DFT results

- triclinic ZnS2O6·6H2O in No. 2: r2SCAN+rVV10 hole mass (at 4° from a) 4.8 m_e, hole mass (at 12° from b) 9.6 m_e, hole mass (at 10° from the normal to the ab plane) 43 m_e
- Sc2Mg2PtAuZn2 in P-4m2: r2SCAN reflectance (450 nm) 34 %, reflectance (550 nm) 44 %, reflectance (633 nm) 59 %, reflectance (650 nm) 63 %